formula	case	theory	remark	result
a-InGaO (In:Ga = 1:5)	O atom (bonded to 1 In and 2 Ga; 2.50 Å from the defect) at an O vacancy (charge +2; the missing O was bonded to 3 Ga; nearest metals Ga at 1.9 Å, Ga at 2.2 Å, Ga at 2.8 Å, Ga at 3.0 Å and Ga at 3.3 Å)	HSE06 on r²SCAN geometries	such values missed their lab check; a learned potential made the glass; includes a lasting rearrangement of the glass; the sign means little, as η is near 1	¹⁷O quadrupolar coupling constant C_Q -4.50 MHz
amorphous Ga-Zn oxide (Ga:Zn = 2:1)	O atom (bonded to 2 Ga and 1 Zn; 2.98 Å from the defect) at an O vacancy holding one H (charge +1; as H on metal; the missing O was bonded to 2 Ga and 1 Zn; nearest metals Ga at 1.6 Å, Zn at 2.4 Å, Ga at 2.4 Å, Ga at 3.1 Å and Ga at 3.1 Å)	DFT (r2SCAN)	such values missed their lab check; a learned potential made the glass	¹⁷O quadrupolar coupling constant C_Q 4.96 MHz; quadrupolar asymmetry 0.59
amorphous In-Ga-Zn-O (In:Ga:Zn = 1:3:2)	O atom (bonded to 2 Ga and 2 Zn; to 2 Ga and 1 Zn without the defect; 3.79 Å from the defect) at an O vacancy (charge +2; the missing O was bonded to 2 Ga; nearest metals Ga at 1.6 Å, Ga at 2.7 Å, Zn at 2.8 Å, Ga at 3.1 Å and In at 3.5 Å)	LAK on r²SCAN geometries	such values missed their lab check; a learned potential made the glass; includes a lasting rearrangement of the glass	¹⁷O quadrupolar coupling constant C_Q 1.32 MHz
a-InZnO (In:Zn = 2:1)	O atom (bonded to 4 In; 3.87 Å from the defect) at an O vacancy (charge 0; the missing O was bonded to 3 In; nearest metals In at 1.7 Å, In at 2.3 Å, In at 2.5 Å, In at 3.0 Å and In at 3.2 Å)	HSE06 on r²SCAN geometries	such values missed their lab check; a learned potential made the glass; the structure isn't a minimum in HSE06	¹⁷O quadrupolar coupling constant C_Q 2.95 MHz
amorphous Ga-Zn oxide (Ga:Zn = 1:2)	O atom (bonded to 1 Ga and 2 Zn at 1.79 to 1.96 Å) (the higher in coupling of 2 such), defect-free, quenched sample 6	HSE06 on r²SCAN geometries	such values missed their lab check; a learned potential made the glass	¹⁷O quadrupolar coupling constant C_Q 5.16 MHz
a-GaZnO (Ga:Zn = 1:1)	O atom (bonded to 1 Ga and 2 Zn; 2.87 Å from the defect) at interstitial H (charge -1; as H on metal; nearest metals Zn at 1.6 Å, Zn at 2.2 Å, Zn at 2.4 Å, Zn at 2.8 Å and Ga at 2.8 Å)	DFT (r2SCAN)	such values missed their lab check; a learned potential made the glass; usually not the lowest form at this charge; includes a lasting rearrangement of the glass	¹⁷O quadrupolar coupling constant C_Q -4.46 MHz; quadrupolar asymmetry 0.87
amorphous In-Zn oxide (In:Zn = 1:5)	O atom (bonded to 4 Zn; 3.11 Å from the defect) at interstitial H (charge -1; as a hydroxyl; nearest metals Zn at 2.4 Å, Zn at 2.5 Å, Zn at 2.7 Å, Zn at 2.8 Å and Zn at 2.8 Å)	LAK on r²SCAN geometries	such values missed their lab check; a learned potential made the glass; it may ionize in a larger cell; metals trap two of the electrons, and in HSE06 such forms are almost never as stable as charge +1	¹⁷O quadrupolar coupling constant C_Q -2.46 MHz
amorphous In-Ga-Zn-O (In:Ga:Zn = 2:1:3)	O atom (bonded to 2 In, 1 Ga and 2 Zn; 3.19 Å from the defect) at an O vacancy with one H 2.6 Å away (charge -1; as H on metal; the missing O was bonded to 3 In and 1 Zn; the metals nearest to the vacant site are In at 1.8 Å, Zn at 2.3 Å, In at 2.3 Å, In at 2.6 Å and Zn at 2.8 Å)	HSE06 on r²SCAN geometries	such values missed their lab check; a learned potential made the glass; it may ionize in a larger cell; metals trap two of the electrons, and in HSE06 such forms are almost never as stable as charge +1	¹⁷O quadrupolar coupling constant C_Q 1.38 MHz
amorphous In-Ga-Zn-O (In:Ga:Zn = 3:1:1)	O atom (bonded to 3 In at 2.05 to 2.07 Å), quenched structure 5, no defects	DFT (r2SCAN)	such values missed their lab check; a learned potential made the glass	¹⁷O quadrupolar coupling constant C_Q 5.48 MHz; quadrupolar asymmetry 0.34
amorphous In-Ga-Zn oxide (In:Ga:Zn = 2:1:2)	O atom (bonded to 2 In, 1 Ga and 1 Zn; 3.35 Å from the defect) at an O vacancy holding two H (charge +2; as one H on metal and a hydroxyl; the missing O was bonded to 3 In and 1 Zn; nearest metals Zn at 1.9 Å, In at 2.1 Å, In at 2.2 Å, Ga at 3.7 Å and In at 3.8 Å)	LAK on r²SCAN geometries	such values missed their lab check; a learned potential made the glass	¹⁷O quadrupolar coupling constant C_Q -3.57 MHz
amorphous Ga-Zn oxide (Ga:Zn = 5:1)	O atom (bonded to 2 Ga; 3.20 Å from the defect) at an O vacancy with one H 2.9 Å away (charge -1; as H on metal; the missing O was bonded to 3 Ga; the metals nearest to the vacant site are Ga at 1.5 Å, Ga at 1.6 Å, Ga at 2.1 Å, Ga at 3.1 Å and Ga at 3.5 Å)	LAK on r²SCAN geometries	such values missed their lab check; a learned potential made the glass; metals trap two of the electrons	¹⁷O quadrupolar coupling constant C_Q 4.81 MHz
amorphous In-Ga-Zn-O (In:Ga:Zn = 3:2:1)	O atom (bonded to 2 In and 1 Ga; 3.22 Å from the defect) at an O vacancy holding two H (charge +2; as one H on metal and a hydroxyl; the missing O was bonded to 2 In, 1 Ga and 1 Zn; nearest metals Zn at 1.8 Å, Ga at 1.9 Å, In at 2.8 Å, In at 2.8 Å and In at 3.2 Å)	HSE06 on r²SCAN geometries	such values missed their lab check; a learned potential made the glass	¹⁷O quadrupolar coupling constant C_Q 5.25 MHz
amorphous In-Ga oxide (In:Ga = 3:1)	O atom (bonded to 3 In and 1 Ga at 1.86 to 2.45 Å), defect-free, quenched sample 7	HSE06 on r²SCAN geometries	such values missed their lab check; a learned potential made the glass	¹⁷O quadrupolar coupling constant C_Q 2.59 MHz
a-GaZnO (Ga:Zn = 1:5)	O atom (bonded to 1 Ga and 2 Zn; 2.85 Å from the defect) at interstitial H (charge -1; as H on metal; nearest metals Zn at 1.6 Å, Zn at 1.7 Å, Zn at 2.8 Å, Zn at 3.1 Å and Zn at 3.2 Å)	LAK on r²SCAN geometries	such values missed their lab check; a learned potential made the glass; usually not the lowest form at this charge; includes a lasting rearrangement of the glass	¹⁷O quadrupolar coupling constant C_Q 3.25 MHz
amorphous In-Ga-Zn-O (In:Ga:Zn = 1:4:1)	O atom (bonded to 1 In and 3 Ga at 1.84 to 2.61 Å), quenched structure 6, no defects	HSE06 on r²SCAN geometries	such values missed their lab check; a learned potential made the glass	¹⁷O quadrupolar coupling constant C_Q 3.34 MHz
amorphous In-Ga-Zn oxide (In:Ga:Zn = 1:2:1)	O atom (bonded to 1 In and 3 Ga; to 1 In and 2 Ga without the defect; 2.55 Å from the defect) at an O vacancy holding two H (charge +2; as one H on metal and a hydroxyl; the missing O was bonded to 1 In, 1 Ga and 1 Zn; nearest metals Zn at 1.9 Å, Ga at 2.1 Å, In at 2.9 Å, Ga at 3.3 Å and Ga at 3.3 Å)	HSE06 on r²SCAN geometries	such values missed their lab check; a learned potential made the glass	¹⁷O quadrupolar coupling constant C_Q 3.63 MHz